Simulation summary

We ran r2SCAN+rVV10 on the (011) face of K$_3$AsS$_4$ in Pnma, orthorhombic (terminated by S over KS, from the bulk band edges) and found that its conduction band minimum below the vacuum level is 2.82 eV.

We ran r2SCAN meta-GGA on the (100) face of SrGeO$_3$ in P2$_1$/c, monoclinic (terminated by O over Sr, from the bulk band edges) and found that its conduction band minimum below the vacuum level is 1.13 eV.

We ran r2SCAN+rVV10 on the (11-20) face of In$_2$Mg$_3$Se$_6$ in R3, rhombohedral (terminated by Se (out of Mg$_2$Se$_2$) over Mg (out of MgSe) and In$_2$Se$_3$, from the bulk band edges) and found that its conduction band minimum below the vacuum level is 4.47 eV.

We ran HSE06 hybrid DFT on the (11-20) face of CoYSr$_3$O$_6$ in R-3c, rhombohedral (terminated by 2 Sr over 2 O, from the bulk band edges) and found that its conduction band minimum below the vacuum level is -0.09 eV.

When the (111) face of C$_{12}$H$_8$Hg$_2$I$_4$N$_6$ in P-1, triclinic (terminated by 2 H over H, C$_2$N$_2$ (out of C$_2$N$_2$I) and CN, from the bulk band edges) is calculated with r2SCAN+rVV10, the conduction band minimum below the vacuum level is 4.61 eV.

When the (010) face of cryolite-type AlNa$_3$H$_6$ (terminated by H over H and NaH, from the bulk band edges) is calculated with r2SCAN meta-GGA, the conduction band minimum below the vacuum level is 1.87 eV.

When the (100) face of AlPtTa in F-43m, cubic (terminated by Pt over TaAl, from the bulk band edges) is calculated with HSE06 hybrid DFT, the conduction band minimum below the vacuum level is 4.42 eV.

When the (011) face of GaK$_3$Te$_3$ in P2$_1$/c, monoclinic (terminated by Te over K and Ga, from the bulk band edges) is calculated with HSE06 hybrid DFT, the conduction band minimum below the vacuum level is 2.80 eV.

When the (010) face of wurtzite-stannite MnCu$_2$SiS$_4$ (terminated by 2 S over 2 Cu, from the bulk band edges) is calculated with r2SCAN meta-GGA, the conduction band minimum below the vacuum level is 3.63 eV.

We ran r2SCAN meta-GGA on the (100) face of ZnCaSrAsP in Cmc2$_1$, orthorhombic (terminated by ZnCaSrAsP over ZnCaSrAsP, from the bulk band edges) and found that its conduction band minimum below the vacuum level is 2.78 eV.

We ran HSE06 hybrid DFT on the (110) face of wurtzite-derived Mg$_2$PN$_3$ (terminated by N over MgPN, from the bulk band edges) and found that its conduction band minimum below the vacuum level is 0.98 eV.

When the (010) face of MoBaO$_4$ in C2/m, monoclinic (terminated by 2 O (out of MoO$_2$) over Mo (out of MoO$_2$) and Ba, from the bulk band edges) is calculated with HSE06 hybrid DFT, the conduction band minimum below the vacuum level is 3.16 eV.

We ran HSE06 hybrid DFT on the (001) face of Nb$_3$CuO$_8$ in P2$_1$/c, monoclinic (terminated by O over O, from the bulk band edges) and found that its conduction band minimum below the vacuum level is 5.57 eV.

When the (0001) surface of Eu3As2S8 in R-3c (ending in As over 3 S, from the bulk band edges) is calculated with HSE06 hybrid DFT, the conduction band minimum below the vacuum level is 4.30 eV.

We ran HSE06 hybrid DFT on the (10-10) face of NbPr$_3$O$_4$Cl$_6$ in P6$_3$/m, hexagonal (terminated by Cl over Cl, from the bulk band edges) (remark: 4f levels left out) and found that its conduction band minimum below the vacuum level is 4.82 eV.

We ran r2SCAN meta-GGA on T′-Nd2CuO4 (101) in I4/mmm, No. 139 (CuO-terminated, with O beneath, from the bulk band edges) (remark: 4f levels left out) and found that its conduction band minimum below the vacuum level is 5.52 eV.